DFT results

With HSE, we obtain for a Si dangling bond (backed by three Si, a centre of the Pb family) near the interface of SiO2 on Si(111) (0.8 Å into the Si from interface 2) (remark: one site in one model; this method failed its lab check) an unrelaxed charge transition level (+1 → 0, initial-state geometry) with respect to the valence band top of Si of 0.35 eV, a reorganisation energy released in charge state 0 after vertical charge transition from +1 of 0.25 eV, an unrelaxed charge transition level (0 → +1, initial-state geometry) with respect to the valence band top of Si of -0.15 eV, a reorganisation energy released in charge state +1 after vertical charge transition from 0 of 0.24 eV and a configuration coordinate displacement ΔQ for the +1/0 transition of 2.4 amu^½ Å. With HSE, we obtain for interstitial hydrogen near the interface between HfO₂ and Si(001) (7.9 Å into the Si from interface 2, the lower (001) face of Si against HfO2, bonded to 2 Si at charge +1, bonded to 1 Si at charge -1) (remark: one site in one model; a metastable level; its depth differs with its charge; this method missed its lab check; includes rebonding) an unrelaxed charge transition level (0 → +1, initial-state geometry) with respect to the valence band top of Si of 0.76 eV, a reorganisation energy released in charge state +1 after vertical charge transition from 0 of 0.14 eV and a configuration coordinate displacement ΔQ for the +1/0 transition of 7.6 amu^½ Å. With HSE, we obtain for a Si dangling bond (backed by three Si, a centre of the Pb family) near the interface of HfO₂-on-SiO₂ double layer on Si(110) (interface 1 (SiO₂ on the upper Si(110) face), 0.9 Å into the Si) (remark: one site in one model; this method failed its lab check; includes rebonding) an unrelaxed charge transition level (+1 → 0, initial-state geometry) with respect to the valence band top of Si of 1.45 eV, a reorganisation energy released in charge state 0 after vertical charge transition from +1 of 1.13 eV, an unrelaxed charge transition level (0 → +1, initial-state geometry) with respect to the valence band top of Si of 0.08 eV, a reorganisation energy released in charge state +1 after vertical charge transition from 0 of 0.24 eV and a configuration coordinate displacement ΔQ for the +1/0 transition of 8.7 amu^½ Å.